| Compound | Symmetry | Theory | Calculated largest eigenvalue gap in the neighborhood of the Fermi level [eV] | Calculated gap between the highest occupied and lowest unoccupied levels [eV] |
|---|---|---|---|---|
| TiSiC2 | No. 156 | DFT-PBEsol | 0.803 | 0.803 |